Relaxed structures from a DFT study of these cases:
- C on O's site with added H near the interface of amorphous HfO2 on amorphous In3GaZn2O8
- C on O's site near the interface of amorphous HfO2 on amorphous In3GaZn2O8

They can include metastable forms and reference structures, such as a clean host or a free molecule. Learned potentials proposed many of the starting structures, and made any amorphous part.

A periodic cell (CGa10Hf40In30O159Zn20, charge +4), relaxed in r2SCAN:
260
Lattice="11 0 0 0 11 0 0 0 26.6804" pbc="T T T"
O 5.205 3.317 0.031
In 1.716 9.255 0.174
O 4.298 5.815 0.356
O 5.026 10.985 0.496
Ga 0.816 4.058 0.739
O 3.424 8.274 0.771
In 9.611 1.83 0.923
O 10.511 5.39 0.942
Zn 4.962 1.771 1.157
O 0.451 7.763 1.151
O 6.978 5.377 1.407
Zn 6.89 7.432 1.446
O 7.366 9.661 1.486
O 8.859 7.337 1.645
In 9.534 9.413 1.756
O 0.622 10.238 1.792
In 1.851 0.948 1.905
O 0.545 2.599 1.905
In 4.817 9.493 1.944
Zn 5.705 4.09 2.026
O 1.927 4.972 2.056
Zn 7.186 0.469 2.203
In 3.62 6.521 2.155
In 8.815 5.223 2.318
O 9.215 0.417 2.437
Ga 0.7 6.38 2.381
O 6.397 2.288 2.454
O 3.509 2.076 2.563
O 9.097 3.192 2.792
O 5.348 7.607 2.793
O 3.037 10.376 2.931
Zn 3.022 3.786 3.312
O 4.606 4.968 3.404
O 2.05 7.237 3.413
In 1.411 9.149 3.431
O 5.691 10.727 3.482
O 10.51 5.796 3.664
O 10.186 9.081 3.846
Zn 4.115 0.747 3.939
Zn 7.595 2.471 3.935
In 10.919 3.496 3.942
O 0.564 1.417 4.277
O 7.913 5.547 4.306
In 9.941 0.154 4.447
In 5.828 6.438 4.594
In 9.224 7.319 4.575
O 7.938 0.637 4.817
O 7.275 8.015 4.806
O 1.922 3.687 4.961
In 6.657 9.892 5.116
O 1.308 9.915 5.406
O 3.534 1.058 5.755
O 7.218 3.056 5.751
O 9.914 3.797 5.751
O 3.909 6.752 5.753
Ga 8.16 4.628 5.946
In 1.619 1.697 6.012
In 2.711 5.13 6.289
O 4.898 9.494 6.308
O 6.328 5.443 6.433
C 1.991 9.615 6.421
O 9.758 7.743 6.549
O 10.089 0.331 6.616
Ga 3.492 8.273 6.656
In 7.973 1.31 6.872
Zn 5.627 3.454 6.915
Ga 4.518 0.176 7.032
Zn 9.502 9.539 7.097
O 7.587 10.139 7.063
O 5.835 1.429 7.26
O 1.91 10.413 7.426
O 1.095 5.505 7.481
O 3.892 4.023 7.561
In 10.644 4.007 7.737
O 8.707 5.156 7.729
O 1.035 2.3 7.922
Zn 6.141 6.307 8.048
Ga 9.1 6.932 8.026
O 9.135 2.367 8.242
O 3.142 7.895 8.475
In 10.646 0.752 8.692
O 7.49 7.621 8.733
In 6.646 9.692 8.841
O 4.586 10.575 8.819
O 6.231 3.587 8.995
Zn 1.522 6.679 8.956
O 9.98 9.758 9.002
Zn 5.641 1.593 9.277
O 10.433 6.928 9.324
Zn 2.139 2.133 9.531
In 2.714 9.713 9.486
O 7.239 0.578 9.585
In 8.156 3.658 9.643
In 4.333 4.368 9.621
O 5.347 6.293 9.798
O 10.238 4.227 9.893
O 1.544 0.3 10.011
O 3.998 2.268 10.034
O 2.663 5.607 10.229
Ga 10.54 8.687 10.349
O 1.366 8.162 10.553
O 10.137 1.137 10.655
Ga 9.876 5.912 10.833
O 6.37 9.111 10.846
In 7.047 7.138 10.946
In 3.809 7.216 11.011
O 8.078 5.35 11.113
O 1.644 2.853 11.299
O 9.143 7.769 11.325
In 8.22 0.736 11.352
O 3.603 9.284 11.441
O 8.342 2.809 11.671
In 10.536 2.991 11.694
Zn 0.69 0.403 11.799
Ga 5.221 10.094 11.865
In 3.813 2.063 12.144
O 4.104 4.15 12.057
In 2.023 4.781 12.098
O 10.861 9.653 12.104
O 5.596 0.895 12.222
O 10.894 5.252 12.226
O 5.45 6.87 12.475
In 1.386 8.326 12.784
Zn 8.022 4.292 12.904
O 2.687 6.642 12.993
O 7.933 10.563 12.989
O 10.794 1.489 13.196
In 9.195 8.818 13.19
Ga 4.986 5.238 13.252
O 2.602 0.92 13.38
O 6.358 4.154 13.748
O 5.215 9.844 13.735
O 1.275 3.926 13.949
O 10.755 7.48 13.854
O 7.769 7.637 14.03
Zn 5.929 8.009 14.073
Hf 6.42 0.429 14.343
O 9.229 4.517 14.386
Hf 10.982 5.567 14.416
Zn 3.345 10.396 14.389
O 2.299 8.747 14.636
Hf 1.223 2.026 14.686
Zn 9.877 0.695 14.834
O 5.162 1.923 15.024
O 4.314 5.355 14.975
O 8.15 0.373 15.401
Hf 3.162 7.044 15.421
O 0.589 10.933 15.361
Zn 8.29 6.721 15.604
O 10.523 2.429 15.686
Hf 5.823 3.912 15.747
O 4.937 8.004 15.705
O 1.501 5.936 15.816
O 2.499 2.375 16.204
O 9.99 5.936 16.243
O 5.896 10.8 16.214
O 7.479 2.759 16.287
O 3.149 10.72 16.303
Hf 9.25 3.835 16.442
O 6.943 5.449 16.372
Hf 1.389 9.729 16.741
Hf 4.351 1.231 16.878
O 7.655 7.961 17.042
O 4.692 3.403 17.316
O 2.532 7.862 17.275
Hf 5.831 8.951 17.266
Hf 7.803 0.912 17.353
O 10.822 8.288 17.369
O 0.141 4.134 17.582
Hf 0.649 6.405 17.675
O 9.51 10.695 17.653
Hf 2.013 3.322 17.902
O 9.239 2.106 18.207
O 8.617 4.646 18.194
O 5.962 1.296 18.33
Hf 9.064 8.813 18.343
Hf 7.079 6.026 18.36
O 5.324 7.403 18.453
O 4.508 9.93 18.547
O 7.25 10.048 18.536
O 1.312 10.679 18.487
O 3.368 1.9 18.676
O 2.196 5.184 18.704
O 0.894 2.147 19.106
Hf 10.494 0.577 19.242
Hf 10.051 3.697 19.438
O 5.975 4.831 19.352
Hf 3.63 8.168 19.433
Hf 5.242 3.019 19.465
O 10.683 5.883 19.494
O 8.354 7.197 19.484
O 1.51 7.726 19.734
O 10.027 9.496 19.992
Hf 2.514 0.694 20.116
Hf 5.91 10.733 20.068
O 6.827 2.45 20.512
Hf 1.538 5.783 20.648
O 4.52 1.06 20.742
O 9.821 1.955 20.68
O 8.708 4.519 20.723
O 3.63 6.584 20.683
O 2.721 9.723 20.756
O 5.085 9.054 20.928
O 0.639 0.199 21.004
O 0.484 3.999 21.026
O 4.292 3.705 21.164
Hf 9.294 6.359 21.15
Hf 0.709 9.079 21.2
O 7.349 10.687 21.396
O 2.297 1.945 21.729
O 0.11 6.976 21.875
Hf 7.489 3.499 22.001
Hf 0.304 2.152 22.08
O 8.013 7.614 22.086
Hf 4.394 5.497 22.255
O 6.407 5.215 22.399
O 2.252 5.613 22.545
Hf 3.894 9.138 22.61
Hf 4.151 2.17 22.672
Hf 8.207 9.523 22.656
O 1.956 8.55 22.83
O 10.223 9.399 22.782
O 4.182 0.035 23.123
O 8.852 5.381 23.088
O 6.198 2.364 23.263
O 8.922 2.611 23.251
O 4.799 7.385 23.302
O 0.613 0.674 23.709
O 4.061 4.057 23.672
O 0.442 3.264 23.807
Hf 7.244 6.602 23.8
Hf 1.34 6.847 23.823
O 8.619 10.906 24.242
O 7.269 8.654 24.267
Hf 9.725 4.203 24.528
Hf 7.551 1.682 24.648
O 3.235 1.857 24.588
Hf 10.507 10.256 24.67
O 6.125 0.199 24.918
O 10.92 5.906 24.922
O 3.672 9.201 24.89
O 5.738 5.805 25.018
O 2.793 6.287 25.06
Hf 4.115 0.121 25.249
Hf 1.17 1.91 25.247
O 0.55 8.487 25.234
O 8.023 3.496 25.465
O 8.394 6.267 25.517
Hf 3.845 4.358 25.642
Hf 4.466 7.396 25.61
Hf 7.262 9.889 26.063
O 10.831 0.588 26.166
O 10.581 3.138 26.189
O 9.273 9.139 26.229
O 2.158 3.517 26.292
Zn 6.869 4.794 26.257
Hf 10.034 7.113 26.368
O 2.37 0.331 26.502
O 7.918 0.948 26.626
O 6.013 8.307 26.567

A periodic cell (CGa10Hf40In30O159Zn20, charge +6), relaxed in r2SCAN:
260
Lattice="11 0 0 0 11 0 0 0 26.6804" pbc="T T T"
O 5.264 3.38 0.027
In 1.698 9.268 0.23
O 4.329 5.847 0.371
O 4.999 0.055 0.565
Ga 0.831 4.072 0.77
O 3.429 8.324 0.796
In 9.665 1.84 0.919
O 10.495 5.45 0.934
Zn 4.982 1.86 1.144
O 0.316 7.84 1.204
O 7.032 5.455 1.387
O 7.419 9.656 1.473
Zn 6.913 7.501 1.554
In 9.593 9.373 1.789
In 1.944 0.978 1.866
O 0.682 10.296 1.886
Zn 7.198 0.535 2.011
O 0.587 2.607 1.978
Zn 5.748 4.168 2.014
O 1.923 5.051 2.015
In 4.829 9.549 1.98
In 3.629 6.587 2.147
O 8.774 7.421 2.281
O 9.222 0.414 2.406
In 8.82 5.213 2.356
Ga 0.673 6.426 2.405
O 6.423 2.347 2.457
O 3.539 2.149 2.559
O 9.119 3.179 2.82
O 5.34 7.685 2.848
O 3.083 10.436 3.043
Zn 3.031 3.875 3.241
O 4.623 5.029 3.377
O 2.038 7.294 3.383
O 5.806 10.82 3.482
In 1.467 9.217 3.556
O 10.539 5.743 3.692
Zn 4.228 0.855 3.91
Zn 7.616 2.437 3.944
In 10.909 3.553 3.995
O 10.312 9.18 3.973
In 10.04 0.254 4.306
O 7.861 5.536 4.336
In 9.159 7.361 4.475
O 0.582 1.54 4.581
In 5.824 6.458 4.596
O 1.946 3.901 4.907
O 8.142 0.673 4.978
O 7.229 8.021 5.017
In 6.706 9.939 5.103
O 3.592 1.176 5.691
O 7.118 3.046 5.744
O 3.877 6.848 5.666
O 9.845 3.806 5.789
O 1.784 9.224 5.786
Ga 8.089 4.615 5.95
In 1.886 2.146 6.102
O 4.82 9.593 6.197
In 2.666 5.317 6.294
O 6.217 5.418 6.447
O 9.711 7.617 6.509
Ga 3.488 8.376 6.534
O 0.079 10.528 6.51
C 1.31 10.143 6.575
Zn 5.504 3.476 6.871
Ga 4.378 0.188 7.036
In 7.769 1.383 6.963
Zn 9.441 9.374 7.143
O 7.674 10.198 7.087
O 5.702 1.439 7.305
O 2.092 10.696 7.411
O 3.722 3.961 7.492
O 1.033 5.492 7.49
In 10.592 3.993 7.754
O 8.593 5.079 7.774
O 0.992 2.305 7.974
Zn 6.125 6.329 8.042
Ga 9.051 6.848 8.007
O 9.19 2.207 8.187
O 2.861 8.029 8.213
O 7.468 7.638 8.709
In 10.68 0.746 8.828
In 6.638 9.708 8.849
O 4.568 10.506 8.802
Zn 1.45 6.699 8.945
O 6.177 3.582 8.958
O 10.005 9.768 8.968
Zn 5.564 1.581 9.319
O 10.375 6.909 9.316
In 2.702 9.683 9.529
O 7.208 0.622 9.552
Zn 2.101 2.134 9.591
In 8.095 3.642 9.646
In 4.276 4.377 9.573
O 5.274 6.338 9.768
O 10.154 4.179 9.883
O 1.521 0.276 10.049
O 3.956 2.286 10.066
O 2.628 5.614 10.186
Ga 10.517 8.679 10.355
O 1.35 8.152 10.522
O 10.078 1.098 10.743
Ga 9.822 5.897 10.832
In 7.01 7.147 10.949
O 6.408 9.142 10.858
O 8.022 5.352 11.102
In 3.776 7.155 11.118
O 1.563 2.84 11.314
O 9.117 7.773 11.315
In 8.123 0.74 11.376
O 3.617 9.245 11.429
O 8.274 2.813 11.662
In 10.466 2.976 11.753
Zn 0.695 0.403 11.883
Ga 5.218 10.076 11.884
O 4.065 4.166 12.057
In 1.972 4.756 12.073
O 10.858 9.633 12.097
O 5.613 0.885 12.192
In 3.85 2.078 12.204
O 10.846 5.229 12.21
O 5.443 6.852 12.495
In 1.354 8.308 12.812
Zn 7.987 4.304 12.919
O 2.643 6.616 12.946
O 7.911 10.549 13.005
O 10.767 1.483 13.243
In 9.174 8.813 13.193
Ga 4.96 5.22 13.281
O 2.582 0.906 13.354
O 6.321 4.113 13.745
O 5.2 9.845 13.743
O 1.256 3.922 13.947
O 10.724 7.464 13.851
O 7.759 7.609 14.021
Zn 5.929 8.009 14.096
Hf 6.427 0.414 14.378
O 9.223 4.48 14.38
Hf 10.965 5.553 14.422
Zn 3.325 10.395 14.406
O 2.316 8.717 14.633
Hf 1.214 2.029 14.708
Zn 9.889 0.665 14.894
O 5.146 1.901 15.018
O 4.312 5.357 15.003
O 8.158 0.327 15.427
O 0.614 10.918 15.368
Hf 3.17 7.049 15.482
Zn 8.284 6.718 15.611
O 10.529 2.416 15.72
O 4.953 8.005 15.725
Hf 5.828 3.894 15.762
O 1.492 5.943 15.808
O 2.507 2.362 16.211
O 9.98 5.914 16.241
O 5.897 10.789 16.23
O 7.477 2.726 16.284
O 3.152 10.7 16.318
O 6.964 5.419 16.381
Hf 9.24 3.82 16.457
Hf 1.389 9.721 16.774
Hf 4.355 1.211 16.894
O 7.673 7.948 17.056
O 4.704 3.384 17.326
O 2.548 7.857 17.299
Hf 5.852 8.942 17.288
Hf 7.818 0.893 17.375
O 10.835 8.266 17.382
O 0.148 4.128 17.588
Hf 0.643 6.374 17.675
O 9.54 10.68 17.667
Hf 2.02 3.307 17.91
O 9.244 2.094 18.224
O 8.63 4.63 18.213
O 5.974 1.282 18.341
Hf 7.092 6.013 18.375
Hf 9.082 8.799 18.361
O 5.343 7.39 18.465
O 1.326 10.668 18.512
O 4.531 9.925 18.563
O 7.274 10.041 18.551
O 3.379 1.888 18.687
O 2.207 5.174 18.698
O 0.899 2.14 19.118
Hf 10.507 0.566 19.263
Hf 10.069 3.682 19.449
O 5.997 4.812 19.37
Hf 5.258 3.001 19.472
O 10.704 5.872 19.506
O 8.375 7.178 19.495
Hf 3.657 8.163 19.452
O 1.541 7.721 19.756
O 10.046 9.482 20.014
Hf 2.538 0.684 20.133
Hf 5.938 10.734 20.085
O 6.845 2.415 20.52
Hf 1.569 5.77 20.643
O 9.835 1.946 20.699
O 8.736 4.506 20.748
O 3.662 6.564 20.681
O 4.539 1.052 20.756
O 2.752 9.72 20.771
O 5.119 9.049 20.941
O 0.66 0.193 21.022
O 0.508 3.988 21.038
O 4.325 3.687 21.18
Hf 9.329 6.347 21.156
Hf 0.74 9.07 21.204
O 7.379 10.682 21.418
O 2.325 1.935 21.748
O 0.15 6.966 21.886
Hf 7.513 3.465 21.998
Hf 0.333 2.142 22.082
O 8.046 7.604 22.093
Hf 4.437 5.482 22.248
O 6.449 5.191 22.408
O 2.299 5.586 22.539
Hf 3.938 9.143 22.622
Hf 4.178 2.163 22.688
Hf 8.24 9.511 22.664
O 1.997 8.554 22.838
O 10.255 9.388 22.804
O 4.234 0.04 23.146
O 8.893 5.378 23.115
O 6.231 2.343 23.29
O 8.952 2.59 23.27
O 4.825 7.373 23.305
O 0.651 0.657 23.728
O 4.099 4.055 23.691
O 0.477 3.24 23.824
Hf 7.281 6.585 23.796
Hf 1.417 6.841 23.787
O 7.294 8.633 24.275
O 8.648 10.88 24.288
Hf 9.757 4.17 24.514
O 3.263 1.848 24.612
Hf 7.575 1.672 24.671
Hf 10.552 10.251 24.672
O 10.989 5.882 24.87
O 3.725 9.2 24.893
O 6.162 0.179 24.981
O 5.789 5.821 25.03
O 2.838 6.28 25.071
O 0.604 8.468 25.246
Hf 4.152 0.113 25.269
Hf 1.213 1.908 25.257
O 8.071 3.485 25.488
O 8.455 6.3 25.543
Hf 4.516 7.405 25.611
Hf 3.857 4.383 25.65
Hf 7.327 9.836 26.053
O 10.857 0.586 26.185
O 10.632 3.16 26.222
O 2.198 3.499 26.342
Zn 6.913 4.8 26.259
Hf 10.15 7.078 26.255
O 9.318 9.075 26.268
O 2.384 0.31 26.507
O 6.039 8.313 26.606
O 7.94 0.954 26.67

A periodic cell (CGa10Hf40In30O159Zn20, charge +6), relaxed in r2SCAN:
260
Lattice="11 0 0 0 11 0 0 0 26.6804" pbc="T T T"
O 7.916 0.946 -0.001
O 5.193 3.235 0.026
In 1.767 9.245 0.229
O 4.365 5.776 0.367
O 4.891 10.953 0.559
Ga 0.832 4.126 0.711
O 3.449 8.238 0.81
In 9.593 1.887 0.917
O 10.518 5.485 0.926
Zn 4.969 1.723 1.213
O 0.301 7.888 1.249
O 7.061 5.399 1.386
Zn 6.946 7.416 1.539
O 7.406 9.654 1.489
In 1.778 1.103 1.766
In 9.58 9.364 1.813
O 0.519 2.714 1.935
Zn 5.71 4.105 1.85
In 4.96 9.404 1.917
O 1.942 5.008 2.023
O 0.952 10.27 1.952
Zn 7.26 0.51 2.126
In 3.624 6.48 2.155
O 8.791 7.389 2.254
O 9.334 0.38 2.399
O 6.427 2.314 2.403
In 8.849 5.182 2.361
Ga 0.687 6.402 2.399
O 3.465 1.9 2.641
O 9.097 3.148 2.813
O 5.353 7.547 2.855
Zn 3.069 3.727 3.305
O 4.644 4.875 3.308
O 2.031 7.24 3.405
O 5.761 10.754 3.389
In 1.319 9.145 3.646
O 10.555 5.724 3.691
O 3.347 9.68 3.671
Zn 7.516 2.506 3.944
Zn 4.126 0.589 3.981
In 10.944 3.526 3.971
O 10.254 9.199 3.999
O 0.676 1.407 4.31
O 7.941 5.456 4.342
In 9.948 0.3 4.454
In 9.178 7.332 4.495
In 5.929 6.276 4.55
O 7.939 0.676 4.799
O 1.963 3.783 4.945
O 7.237 7.968 4.891
In 6.751 9.903 5.041
Ga 3.744 8.52 5.086
O 4.024 6.779 5.489
O 3.514 1.024 5.754
O 7.176 3.031 5.778
O 9.91 3.697 5.774
O 1.914 8.726 5.828
In 1.712 1.878 6.029
Ga 8.17 4.572 5.99
O 4.904 9.551 6.076
In 2.696 5.339 6.236
O 6.326 5.402 6.461
O 9.728 7.723 6.505
O 10.09 0.305 6.61
In 7.919 1.301 6.893
Zn 5.572 3.47 6.92
Ga 4.489 0.11 7.012
C 1.995 9.121 7.064
Zn 9.488 9.521 7.059
O 7.562 10.15 7.051
O 5.756 1.418 7.29
O 1.833 10.328 7.397
O 3.843 4.154 7.504
O 1.066 5.492 7.454
O 8.72 5.138 7.734
In 10.632 3.985 7.754
O 1.02 2.286 7.935
Zn 6.084 6.379 7.998
Ga 9.073 6.929 7.99
O 2.359 8.254 7.957
O 9.095 2.358 8.252
In 10.608 0.741 8.687
O 7.47 7.618 8.717
O 4.529 10.376 8.734
In 6.651 9.688 8.846
O 6.182 3.642 8.998
Zn 1.343 6.614 8.992
O 9.956 9.743 8.983
Zn 5.621 1.655 9.275
O 10.379 6.935 9.333
O 7.177 0.594 9.576
Zn 2.103 2.159 9.551
In 8.122 3.678 9.636
In 4.279 4.434 9.58
In 2.675 9.759 9.586
O 5.216 6.442 9.729
O 10.21 4.241 9.9
O 1.502 0.339 10.04
O 3.971 2.297 10.013
O 2.615 5.681 10.199
Ga 10.512 8.695 10.351
O 1.381 8.185 10.536
O 10.086 1.127 10.654
Ga 9.814 5.923 10.858
In 7 7.148 10.916
O 6.416 9.144 10.867
O 8.015 5.359 11.106
In 3.769 7.199 11.174
O 1.611 2.883 11.296
O 9.116 7.77 11.328
In 8.158 0.758 11.351
O 3.636 9.294 11.44
O 8.312 2.828 11.66
In 10.499 2.99 11.691
Zn 0.633 0.411 11.814
Ga 5.254 10.112 11.882
O 4.074 4.199 12.025
In 3.819 2.093 12.14
In 1.977 4.79 12.089
O 10.838 9.642 12.097
O 5.6 0.92 12.215
O 10.856 5.267 12.234
O 5.451 6.851 12.496
In 1.327 8.335 12.839
Zn 8 4.291 12.921
O 2.638 6.652 12.992
O 7.914 10.58 12.992
O 10.784 1.504 13.203
In 9.149 8.824 13.19
Ga 4.983 5.212 13.274
O 2.612 0.95 13.38
O 6.331 4.102 13.749
O 5.21 9.857 13.743
O 10.709 7.489 13.883
O 1.266 3.946 13.952
O 7.751 7.63 14.047
Zn 5.923 8.019 14.094
Hf 6.426 0.435 14.37
O 9.205 4.523 14.399
Hf 10.96 5.569 14.431
Zn 3.335 10.417 14.395
Hf 1.226 2.046 14.689
O 2.305 8.746 14.651
Zn 9.885 0.702 14.854
O 5.155 1.915 15.046
O 4.314 5.362 14.989
O 8.162 0.353 15.416
O 0.604 10.942 15.361
Hf 3.167 7.053 15.465
Zn 8.286 6.72 15.617
O 10.524 2.443 15.69
O 4.943 8.011 15.725
Hf 5.825 3.9 15.766
O 1.491 5.953 15.819
O 2.499 2.373 16.215
O 5.905 10.792 16.229
O 7.478 2.741 16.296
O 9.982 5.926 16.264
O 3.152 10.71 16.315
O 6.958 5.428 16.389
Hf 9.24 3.832 16.461
Hf 1.385 9.733 16.75
Hf 4.355 1.216 16.892
O 7.665 7.951 17.066
O 4.698 3.401 17.336
O 2.549 7.863 17.303
Hf 5.847 8.948 17.286
Hf 7.817 0.898 17.366
O 10.833 8.278 17.384
O 0.144 4.129 17.599
Hf 0.644 6.391 17.681
O 9.532 10.68 17.668
Hf 2.017 3.312 17.914
O 9.25 2.094 18.218
O 8.619 4.63 18.227
O 5.972 1.288 18.337
Hf 7.082 6.018 18.378
Hf 9.078 8.801 18.362
O 5.332 7.394 18.463
O 1.325 10.669 18.504
O 4.523 9.93 18.567
O 7.27 10.046 18.555
O 3.377 1.893 18.688
O 2.203 5.181 18.708
O 0.9 2.137 19.123
Hf 10.506 0.565 19.255
Hf 10.062 3.684 19.449
O 5.993 4.818 19.387
Hf 3.637 8.165 19.429
Hf 5.252 3.004 19.461
O 10.694 5.877 19.515
O 8.365 7.18 19.5
O 1.521 7.722 19.754
O 10.039 9.478 20.023
Hf 2.536 0.673 20.118
Hf 5.941 10.736 20.086
O 6.838 2.412 20.517
Hf 1.558 5.774 20.645
O 9.829 1.943 20.696
O 3.648 6.584 20.688
O 4.536 1.049 20.754
O 8.746 4.506 20.773
O 2.746 9.708 20.771
O 5.123 9.054 20.943
O 0.659 0.188 21.019
O 0.511 3.986 21.033
O 4.311 3.685 21.17
Hf 9.32 6.358 21.155
Hf 0.732 9.069 21.214
O 7.378 10.696 21.428
O 2.322 1.924 21.738
O 0.14 6.97 21.896
Hf 7.496 3.464 21.991
Hf 0.334 2.14 22.062
O 8.037 7.628 22.093
Hf 4.431 5.476 22.227
O 6.443 5.202 22.393
O 2.294 5.589 22.545
Hf 3.942 9.127 22.611
Hf 4.17 2.156 22.672
Hf 8.239 9.53 22.676
O 1.997 8.548 22.846
O 10.252 9.397 22.837
O 4.225 0.021 23.143
O 8.874 5.409 23.134
O 6.219 2.342 23.291
O 8.928 2.601 23.273
O 4.841 7.364 23.317
O 0.615 0.667 23.734
O 4.103 4.052 23.672
O 0.472 3.255 23.798
Hf 7.258 6.611 23.774
Hf 1.416 6.838 23.796
O 7.271 8.656 24.283
O 8.634 10.895 24.309
Hf 9.758 4.169 24.489
O 3.243 1.856 24.583
Hf 7.551 1.686 24.685
Hf 10.538 10.264 24.707
O 10.971 5.898 24.88
O 3.716 9.182 24.922
O 6.138 0.194 25.009
O 5.794 5.795 25.025
O 2.833 6.27 25.09
Hf 1.195 1.92 25.236
Hf 4.125 0.113 25.257
O 0.604 8.48 25.273
O 8.078 3.49 25.505
Hf 3.885 4.327 25.639
O 8.433 6.362 25.559
Hf 4.509 7.371 25.616
Hf 7.314 9.85 26.065
O 10.85 0.613 26.228
O 10.619 3.182 26.195
Zn 7.008 4.888 26.227
O 2.194 3.49 26.329
Hf 10.144 7.109 26.267
O 9.311 9.104 26.285
O 2.349 0.333 26.466
O 6.042 8.283 26.643
